ScTaN2 (P63/mmc), (0001) surface by r2SCAN meta-GGA => WF 3.47 eV
monoclinic CaGa2O4 by r2SCAN meta-GGA => magnetic moment per atom 0.00 μB/atom
InLa2Te (No. 123) by HSE06 hybrid DFT => computed E_g 0.00 eV
B20 RuSi by PBEsol, with HSE06's band energies => percentage of n-type resistivity due to acoustic-phonon scattering, rounded to the nearest 5% 30 %, electron transport lifetime τ_tr 11 fs, μ_e (best axis, full e–ph matrix elements) 9 cm² V⁻¹ s⁻¹, magnitude of the thermoelectric power α for electron doping of 10¹⁸ cm⁻³ within that model 760 uV/K, conduction-band density-of-states mass from the HSE06 band structure 15.29 m₀, weighted electron mobility μ(m*_DOS/m_e)^(3/2) 550 cm² V⁻¹ s⁻¹
CSi3Zr5 (No. 193) by r2SCAN meta-GGA => crystal density 5.89 g/cc, decomposition energy ΔE_d (compound minus competing phases) 27 meV per atom, energy of cohesion 6.49 eV per atom, total DOS at the Fermi energy 0.57 per eV per atom
MoTc (No. 221) by r²SCAN, from the Fermi surface => average plasma frequency ω_p 8.79 eV
LiSc3Rh4 (R-3m), (11-20) surface by r2SCAN meta-GGA => WF 3.89 eV
hexagonal Li2O2 by r²SCANh => high-frequency relative permittivity 2.73, lowest optical phonon frequency ω_opt(Γ) 137 cm-1, highest Γ-point phonon frequency including LO–TO splitting 876 cm-1
N6YZr4 (No. 12) by r2SCAN meta-GGA => volume 13.4 A^3/atom
GeTe4Ti (010) (No. 36) by r²SCAN+rVV10 => ionization potential (IP) 4.76 eV
LaZn3As3 (Pnma) by strained cells' levels (r²SCAN, without spin-orbit coupling) => CBM deformation potential E_def 1.2 eV
Fe8Ga (No. 139) by OFR2 => crystal density 8.41 g/cc, total DOS at the Fermi energy 0.89 per eV per atom
SnGe2O6 (C2/c), no spin by r2SCAN meta-GGA => crystal density 5.00 g/cc, energy of cohesion 4.88 eV per atom
Al6Cd4O12Te (310) (No. 217) by r2SCAN meta-GGA (remark: perhaps lowered by a distortion) => E_surf 1.41 J m⁻²
IrSc3Si3 (No. 62) by r²SCAN, with independent particles => thin-film extinction coefficient (k) at λ = 248 nm 2.18, refractive index n of the film at 248 nm 2.37
ordered Sn0.75Ge0.25O2 (No. 71) by r²SCAN+rVV10 => magnetic moment per atom 0.00 μB/atom